DFT results

compound, space group, case, method, remark, average electron effective mass [mₑ], experiment
In4Se3S, No. 156, -, r²SCAN+D4, -, 0.14, -
Al4Te2SeS, P3, -, r²SCAN+D3(BJ), -, 0.56, -
Sn3S4Se2, -, "two-dimensional crystal, +0.5% equibiaxial in-plane strain", DFT-PBEsol, doubtful, 0.34, -
ZnSn2CdO4, No. 44, at 3 gigapascals, DFT (LDA), -, 0.65, -
Pb2Cs2Cl3Br3, No. 115, +1% equibiaxial strain in (001), DFT-PBEsol, -, 0.26, -
PbFCl-type BaFCl, -, at 4.5 gigapascals, r²SCAN+D4, -, 0.52, -
B1 CaS, -, -0.75% equibiaxial strain in (001), PBE+D3, doubtful, 0.41, -
Na2SbNbO6, No. 123, -, SCAN, -, 0.26, -
Sr2HfZrO6, P21/c, +2.4% biaxial strain in the (001) plane, DFT-PBEsol, -, 0.62, -
YLa5O9, No. 156, +4.5% [0001]/[1-100] shear strain, DFT-PBE, doubtful, 1.90, -
SnCdSe2, -, sheet, rSCAN, -, 0.32, -
RbGaH4, I-4m2, -, DFT-PBEsol, -, 0.38, -
TiHfO4, No. 18, -, DFT (r2SCAN), doubtful, 4.20, -
ZnS, P63mc, +3% biaxial strain in the (0001) plane, DFT-PBEsol, -, 0.16, unstrained ZnS (phase not stated): electron mass = 0.27 m_e
Cd5S4Se, No. 160, +0.8% equibiaxial strain in (10-10), DFT-PBEsol, doubtful: the differences between the cells may be largely numerical noise or rounding, 0.09, -
SnGeSi4N8, No. 6, "-3% (001) biaxial strain, out-of-plane dimension fixed", DFT-PBEsol, -, 0.51, -
TiHfSr3O7, No. 107, -, mBJ, -, 0.93, -
Al3GaN4, No. 8, -, DFT-PBEsol, -, 0.27, -
BiInS2, No. 156, -, DFT (r2SCAN), -, 0.94, -
TiHfGe2O8, No. 8, -, DFT (r2SCAN), doubtful, 3.92, -
CsGeIBr2, P4/mmm, -, DFT-PBE, -, 0.10, -
GaB3N3P, No. 25, -, r²SCAN+D3(BJ), -, 0.58, -
cubic perovskite HfCaO3, No. 221, at 3 gigapascals, DFT (LDA), -, 0.46, -
SnCsClI2, No. 47, "under uniaxial strain of -1.5% in the [010] direction, other dimensions fixed", DFT-PBE, -, 0.81, -